First-principles data

gaseous InMe3(PH3), name: trimethyl(phosphine)indium
functional: ωB97M-V//ωB97X-D3(BJ)
In 5p share of the extra electron's orbital in the fragmented anion: 55 %
In 5s share of the extra electron's orbital in the fragmented anion: 18 %
C 2p share of the extra electron's orbital in the fragmented anion: 9 %
H 1s share of the extra electron's orbital in the fragmented anion: 7 %
share of the extra electron's orbital in the fragmented anion that lies outside the free atoms' occupied shells: 8 %
root-mean-square radius of the extra electron's orbital in the fragmented anion: 2.4 Å

reaction of the HF2⁻ ion with Ge(SiH3)2F-H (a cluster model of SiGe) in water that breaks the Ge-H bond, direct reaction in 1 M etchant without forming an adduct, 3 extra explicit solvent waters
functional: B3LYP-D4/C-PCM
remark: this method missed its lab check; ωB97M-V's barriers for Ge and SiGe are far above those from measured etch rates
Gibbs energy rise at 25 °C (between the two points that set ωB97M-V's barrier): 131.5 kJ/mol